Computed values

| crystal | symmetry | theory | result |
|---|---|---|---|
| rhombohedral HfHgSe2 | R-3m, #166 | r2SCAN meta-GGA | theoretical density 7.143 g/cm³; average nearest-neighbor distance 2.896 Å; a 3.741 Å; cell length c 30.91 Å; mean bond length between the Se site and its 3 nearest neighbours 2.664 Å |
| monoclinic Ga3Al2Bi2Sb3 | C2, #5 | r2SCAN meta-GGA | theoretical density 5.746 g/cm³; average nearest-neighbor distance 2.681 Å; a 13.93 Å; b lattice parameter 6.231 Å; cell length c 9.848 Å; β angle of the conventional unit cell 135.0 deg |